DFT results

Compound  Space group  System  Theory  Remark  Result
amorphous ternary oxide containing indium and zinc in a mole ratio of 1 to 1  -  O atom (bonded to 1 In and 2 Zn; to 1 In and 3 Zn without the defect; 2.70 Å from the defect) at interstitial H (charge +1; as a hydroxyl; nearest metals Zn at 2.5 Å, Zn at 2.6 Å, Zn at 2.6 Å, Zn at 2.7 Å and Zn at 2.7 Å)  LAK on r2SCAN geometries  such values missed their lab check; a learned potential made the glass; the structure isn't a minimum in HSE06; includes a lasting rearrangement of the glass  ¹⁷O quadrupole coupling constant (C_Q) 2.81 MHz
dissociative electron capture by gaseous GaI2 to give GaI⁻ and atomic iodine  -  -  r2SCAN-D4//ωB97X-D3(BJ)  not checked against measurements  thermochemical reaction threshold ΔE(0 K) 0.67 eV
SiBr2Cl2 adsorbed on Si-terminated TiSi(210) (axes b < c < a)  -  -  optB88-vdW//rev-vdW-DF2  the same calculation in rev-vdW-DF2 missed its lab check  adsorption energy E_ads (negative = bound) -0.82 eV; ΔE_form (ref. HCl(g), SiH4(g), HBr(g), H2(g)) -3.98 eV
Sc-doped zinc-blende AlN (4.17% of cations replaced)  -  stress-free, one quasi-random Al46Sc2N48 cell  HSE06 on r2SCAN+rVV10 geometries  not checked against measurements  relative energy with respect to the wurtzite phase 58.6 meV per formula unit
Mg+W co-substituted Hf0.5Zr0.5O2 with the tetragonal P42/nmc structure (cation-site fractions: 3.12% Mg, 3.12% W)  -  stress-free, one quasi-random Hf15Zr15MgWO64 cell  r2SCAN+rVV10  not checked against measurements  pseudocubic lattice parameter, shortest axis 5.060 Å; intermediate edge length of the pseudocubic cell 5.063 Å; largest of the three pseudocubic cell lengths 5.200 Å
interstitial H at the Σ3 (112)[1-10] symmetric tilt grain boundary in fluorite CoSi2  -  one solute atom per 1.04 nm²  GGA-PBEsol  not checked against measurements  interstitial segregation energy from bulk CoSi2 at the lowest-energy segregation site (negative if exothermic) -0.44 eV
bare Ir(111)  -  N atom (bonded to 2 C and Zr, and to Ir of the surface; one of 2 alike) of intact adsorbed Zr(NMe2)4, coverage 0.98 per nm²  RPBE ΔSCF on r2SCAN+rVV10 geometries  not checked against measurements  N 1s binding energy shift relative to N bonded to 2 C and Zr in gas-phase Zr(NMe2)4, with the work function of the adsorbate-free surface added 0.56 eV
TiN(111), with a full layer of O in the places of the next N, and H on one O in three  -  reaction O-H* + RuCpEt(CO)2 → O-Ru(C5H5)(CO)2* + C2H6 (RuCpEt(CO)2 = dicarbonyl(cyclopentadienyl)(ethyl)ruthenium), 0.93 nm² cell  r2SCAN+rVV10  this method missed its lab check on barriers  activation energy from the adsorbed state 2.65 eV; transition-state level, with the zero of energy at the separated reactants 1.68 eV
Cu/Cu(111), single adatom at an A-type step with alternating Cu and Ti edge atoms  -  -  transition-state theory on r2SCAN+rVV10 with PBEsol's prefactor  this method missed its lab check on barriers; the added element's arrangement is assumed  single-path rate of adatom descent at the step via the hopping mechanism at 25 °C 2500 s⁻¹; single-path rate of adatom descent at the step via the hopping mechanism at 100 °C 170000 s⁻¹; single-path rate of adatom descent at the step via the hopping mechanism at 250 °C 2e+07 s⁻¹; single-path rate of adatom descent at the step via the hopping mechanism at 400 °C 2.8e+08 s⁻¹
reaction RuCp2* + H* → Ru(Cp)* + CpH* on Ru(10-15)  -  -  RPBE//rev-vdW-DF2  only an estimate, as no saddle converged  barrier height from the separately adsorbed reactants 1.14 eV
gas-phase ion-pair formation e⁻ + Hf(NEtMe)3 → Hf(NEtMe)2⁺ (rearranged) + NEtMe⁻ + e⁻  -  -  r2SCAN-D4//ωB97X-D3(BJ)  not checked against measurements  thermochemical reaction threshold ΔE(0 K) 8.39 eV
SnO2 (P42/mnm) with H on 2.08% of the O sites (1.1×10²¹ cm⁻³)  -  periodic array of neutral dopants, at the undoped r2SCAN lattice, no spin-orbit coupling  HSE06 on r2SCAN geometries  this method missed its lab check; the Fermi level is uncertain  height of the Fermi level above the valence band top 3.983 eV; optical band gap widening 1.348 eV
a-SiO2 (4.1 OH/nm²)  -  reaction O-[C4H12NSi]* + MoCp2H2 → O-MoH(C5H5)2* + [C4H12NSi]H (MoCp2H2 = bis(cyclopentadienyl)dihydridomolybdenum) at a full inhibitor layer of bis(dimethylamino)dimethylsilane (bound by SiMe2(NMe2)2 + H* → SiC4H12N* + C2H7N; 2.1 per nm²), less one molecule per cell,, 1.45 nm² cell  r2SCAN+rVV10  an unconfirmed saddle; one patch of a glass that a learned potential made; the reference layer relaxed to a lower form; the slab has a lower form  transition-state Bader charge of the reacting O atom -1.58 e; transition-state Bader charge of the reacting Si atom 2.95 e; transition-state Bader charge of the reacting Mo atom 1.47 e; transition-state Bader charge of the reacting H atom -0.66 e
amorphous-phase Ga2O3  -  O atom (bonded to 3 Ga; 2.40 Å from the defect) (the higher in coupling of 2 such) at an O vacancy holding two H (charge 0; as two H on metals; the missing O was bonded to 4 Ga; nearest metals Ga at 1.8 Å, Ga at 2.1 Å, Ga at 2.2 Å, Ga at 2.3 Å and Ga at 3.2 Å)  LAK on r2SCAN geometries  such values missed their lab check; a learned potential made the glass  ¹⁷O quadrupole coupling constant (C_Q) 5.38 MHz
amorphous ternary oxide containing gallium and zinc in a mole ratio of 1 to 5  -  Ga atom (bonded to 4 O; 3.92 Å from the defect) at interstitial H (charge -1; as H on metal; nearest metals Zn at 1.6 Å, Zn at 2.7 Å, Zn at 2.8 Å, Zn at 3.0 Å and Zn at 3.2 Å)  r²SCAN  not checked against measurements; a learned potential made the glass; usually not the lowest form at this charge; includes a lasting rearrangement of the glass; without the cell's charged background, about 0.2 eV higher per unit of positive charge; with the core hole its sign may differ  Ga 1s binding energy shift in the initial-state approximation, relative to the Ga mean in the pristine film 0.06 eV; initial-state Ga 1s core-level binding energy shift relative to the same atom in the defect-free structure -0.09 eV
amorphous ternary oxide containing indium and zinc in a mole ratio of 1 to 2  -  Zn atom (bonded to 4 O; to 5 O without the defect; 3.51 Å from the defect) at an O vacancy holding one H (charge +1; as H on metal; the missing O was bonded to 2 In and 2 Zn; nearest metals Zn at 1.9 Å, In at 2.1 Å, In at 2.3 Å, Zn at 2.9 Å and Zn at 3.5 Å)  r²SCAN  not checked against measurements; a learned potential made the glass; without the cell's charged background, about 0.2 eV higher per unit of positive charge; with the core hole its sign may differ  Zn 1s binding energy shift in the initial-state approximation, relative to the Zn mean in the pristine film 0.07 eV; initial-state Zn 1s core-level binding energy shift relative to the same atom in the defect-free structure 0.07 eV
first intermediate in the aqueous cleavage of the Al-O bond of Al(OH)2(H2O)-OAl(OH)2(H2O) (a cluster model of Al2O3) by oxalic acid  -  3 further explicit waters, etchant at 1 mol/L, a path on which the metal first binds the new group; at this point: with the bond whole and a new group other than water on the metal  B3LYP-D4/C-PCM  -  Al–O distance to the leaving group 1.861 Å
oxygen vacancy near the SiO2/Si(110) interface  -  0.9 Å into the amorphous SiO2 from interface 2, at a site bonded to 2 Si, Fermi level at the VBM of Si, against O2 molecules  HISS  one site in one model; not checked against measurements  E_f (q = 0) 5.52 eV
wurtzite AlN with Ca on 8.33% of the cation sites and Hf on 8.33% of the cation sites  -  stress-free, one quasi-random Al40Ca4Hf4N48 cell, uniform polarization reversal through the layered hexagonal structure  r²SCAN  the same calculation in r2SCAN+rVV10 missed its lab check; real films switch at far lower fields  intrinsic switching field from the maximum slope of the energy path, forward 25.0 MV/cm; intrinsic coercive field for backward switching, from the steepest slope of the energy path 23.0 MV/cm
the reaction CH3CH2CH2CH2* → CH3CH2CH2CH* + H* on Si-terminated tetragonal WSi2(112)  -  -  RPBE//rev-vdW-DF2  not checked against measurements  reaction energy with each species adsorbed separately 0.45 eV
a shorted capacitor of polar (Pca21) Hf0.5Zr0.5O2 (001) between CoAl(110) electrodes  -  8 cation planes thick, ordered alloy, CsCl-type CoAl strained to fit the film, abrupt single-domain model, polarization counted from cubic fluorite, polarized from bottom to top, with one O moved from the film's outermost layer into the electrode at the top interface, one per 79 Å², neutral cell, planes counted from the interface that the polarization points away from  r2SCAN+rVV10  not checked against measurements; the electrode is strained by up to 6.9%  defect-induced band shift in cation layer 1 with respect to the Fermi level -0.07 eV; defect-induced band shift in cation layer 2 with respect to the Fermi level -0.14 eV; defect-induced band shift in cation layer 3 with respect to the Fermi level -0.21 eV; defect-induced band shift in cation layer 4 with respect to the Fermi level -0.28 eV; defect-induced band shift in cation layer 5 with respect to the Fermi level -0.35 eV; defect-induced band shift in cation layer 6 with respect to the Fermi level -0.42 eV
amorphous SiCN:H with a hydrogen content of 39 at.% (simulation cell Si36N22C28H54)  -  reaction Si-N + HBr → Si-Br + H-N of one molecule with one Si-N bond, at one 1.77 Å bond picked for a low transition state, with the attacked Si bonded to 1 H, 1 N and 2 C, and the leaving N to 1 H and 2 Si at angles of 114° and 121° to the bond  PBE0-D3(BJ) on r2SCAN+rVV10 geometries  the glass is a bond-switching model  calculated gamma-point energy gap of the simulation cell before exposure to the molecule 5.49 eV; calculated band gap Eg of the simulation cell (Γ point, pre-reactive complex) 5.47 eV; calculated Eg(Γ) of the product cell 5.40 eV
amorphous In-Ga oxide (In:Ga = 1:5)  -  O atom (neighbours Ga at 1.84 Å (which has 4 O), Ga at 1.90 Å (5 O), Ga at 2.00 Å (5 O)), defect-free, quenched sample 2  r2SCAN ΔSCF  not checked against measurements; a learned potential made the glass  XPS chemical shift ΔEb of the O 1s level relative to its mean in the defect-free film 0.01 eV
YRu2Si2  I4/mmm  -  r2SCAN+SOC  not checked against measurements  G/A (ballistic) across (001) 0.666 ×10¹⁵ S/m²; G/A (ballistic) across (100) 0.510 ×10¹⁵ S/m²; G/A (ballistic) across (110) 0.486 ×10¹⁵ S/m²; G/A (ballistic) across (101) 0.541 ×10¹⁵ S/m²; G/A (ballistic) across (111) 0.491 ×10¹⁵ S/m²; direction-averaged specific Sharvin conductance 0.559 ×10¹⁵ S/m²